At the GLLB-SC level, an isolated sheet of SnP2S6 (+2% biaxial strain in its plane) shows a calculated band gap of 2.63 eV.